Calculated properties

r2SCAN+rVV10 predicts that In$_{5}$LiRh$_{4}$(511) surface (space group Cmmm) has an E$_{surf}$ of 1.28 J/m2.
r2SCAN meta-GGA gives cadmium cyanamide(01$\bar{1}$2) surface (space group R$\bar{3}$m) an E$_{surf}$ of 0.41 J/m2.
r2SCAN meta-GGA gives C$_{8}$Hf$_{13}$N$_{3}$S$_{3}$(0001) surface (space group P3m1) an E$_{surf}$ of 0.04 J/m2.
r2SCAN meta-GGA predicts that BiLa$_{5}$O$_{36}$Sb$_{6}$Ti$_{6}$(101) surface (space group C2) (remark: may be polar) has an E$_{surf}$ of 1.28 J/m2.